Calculated properties

1. NbPt12Al3 in P4/mmm, neutral Al vacancy (site 1 of 2), 32-atom cell, from the pure elements: r2SCAN E_f 3.58 eV
2. AcCN2F in P2_1/m, neutral native C interstitial (C_{i}), 40-atom cell, from the pure elements: TM (remark: doubtful: it includes the strain energy of another functional's geometry) E_f 4.10 eV
3. In2SbBi in I-42d, neutral missing Bi atom (v_{Bi}), 32-atom cell, from the pure elements: mBEEF (remark: doubtful: it includes the strain energy of another functional's geometry) E_f 2.50 eV
4. ordered Ge2.75Si0.25C in Pm, neutral missing Ge atom (v_{Ge}) (site 5 of 11), 48-atom cell, from the pure elements: PBEsol (remark: doubtful) E_f -0.09 eV
5. Ti3Ni4As4 in I-42m, neutral missing Ti atom (v_{Ti}) (site 2 of 2), 33-atom cell, from the pure elements: r²SCAN+rVV10 (remark: doubtful: it includes the strain energy of another functional's geometry) E_f 3.87 eV
6. MgFeIr2 in P4/mmm, neutral Fe-on-Ir antisite, 32-atom cell, from the pure elements: MS-B86bl (remark: doubtful: it includes the strain energy of another functional's geometry) E_f 0.50 eV
7. YCuSi in P4/nmm, neutral missing Si atom (v_{Si}), 24-atom cell, from the pure elements: optPBE-vdW (remark: doubtful: it includes the strain energy of another functional's geometry) E_f 2.60 eV
8. Mg2Cd2ZnTe5 in Cm, neutral Mg-on-Zn antisite, 40-atom cell, from the pure elements: r²SCAN+D3(BJ)+SOC (remark: doubtful: it includes the strain energy of another functional's geometry) E_f -1.17 eV